isolated slab with 6 metal-atom layers built from bulk P42/nmc ZrO2 in the (110) orientation, hkl in the 3.6 × 3.6 × 5.2 Å cell setting, 2 HF/26 Å² adsorbed on each face by HSE06 on r2SCAN+rVV10 geometries (remark: not checked against measurements; sensitive to the arrangement of H) -> absolute vacuum-level difference between the two surfaces 0.00 eV, Δ(E_vac − E_VBM) relative to the bare film (bulk VBM, mean of the two faces) -0.50 eV
freestanding HfO2 membrane with (010) faces and 6 cation layers, derived from the polar oIII polymorph (Pca2_1), c-axis polarization, NH-for-O substitution on both sides of the slab (2 per side, cell area 26 Å²) by LDA on r2SCAN+rVV10 geometries (remark: not checked against measurements; sensitive to the arrangement of H) -> absolute vacuum-level difference between the two surfaces 0.01 eV